Crystal, System, Functional, Bulk modulus [GPa], experiment
cubic Li₂S, P = 15 GPa, GGA-PBEsol, 95, Li2S (Fm-3m) at ambient pressure: bulk modulus 52 GPa